Computed values

Tersoff (force field) run on SiGe (P-6m2) finished: lowest ω_opt(Γ) (< 0 if imaginary) = 84.60 cm-1